Computed values

1. La₂Co₂PdP₄ [P4̄m2, tetragonal]: r2SCAN density ρ 6.63 g/cm3, energy above the convex hull of competing phases 60 meV atom⁻¹, cohesive energy 4.93 eV atom⁻¹, N(EF) 0.34 per eV per atom
2. CaU3O10 [P-1]: r2SCAN density ρ 6.85 g/cm3, cohesive energy 6.66 eV atom⁻¹